First-principles data

Sb$_{3}$InTe$_{6}$ (space group R3m) / rev-vdW-DF2 / volume 32.2 Å³/atom
RbLiMoO$_{4}$ (rubidium lithium molybdate) (space group P31c) / vdW-DF-cx / calculated band gap 4.34 eV